Calculated properties

Calculations on a surface Ga atom (bonded to 3 N, and to N of the adsorbate; 0.1 Å below the adsorbate-free surface's top heavy atom) beside reacted NF3 (split into N2 (with N from the slab, on Ga) and 3 × F (on Ga)) on pristine GaN (10-10) facet (coverage 1.01 per nm²) with HSE06 ΔSCF on r2SCAN+rVV10 geometries (remark: its lab check passed, but had no case like this; its calibration, in a metal, may not carry over; other products may be lower) yield a core-level Ga 2p3/2 binding energy (from the vacuum level of the adsorbate-free surface, calibrated to one measured line) of 1122.78 eV.